Calculated properties

SnSi5 [P3m1] by DFT (PBE) -> theoretical density 3.151 g cm⁻³, avg. NN distance r_NN 2.401 Å, a-axis lattice constant 4.001 Å, c-axis lattice parameter 9.850 Å, mean distance between the tin site and the 4 closest atoms 2.550 Å